DFT results

| compound | space group | functional | bulk modulus [GPa] |
|---|---|---|---|
| Nb6Mg3O11 | P-3m1 | r²SCAN+rVV10 | 201 |
| Sn3RhSr3 | C2/m | r²SCAN+rVV10 | 47 |
| Al2RbGe2 | P-3m1 | r²SCAN | 39 |
| CuGeAsSe | R3m | r²SCAN | 70 |
| Al16Pt7Ti6 | Fm-3m | r²SCAN | 153 |
| Au2AgCu | P4/mmm | r²SCAN | 140 |
| YbB4 | P4/mbm | r²SCAN+rVV10 | 166 |
| Ti4C3P | R-3m | r²SCAN | 221 |
| AgY4Se3 | Cmmm | r²SCAN+rVV10 | 77 |
| PaBa2P3 | C2/m | r²SCAN | 59 |
| Pt5Se8 | F-43m | r²SCAN | 80 |
| Y2Mn2O7 | Fd-3m | r²SCAN | 211 |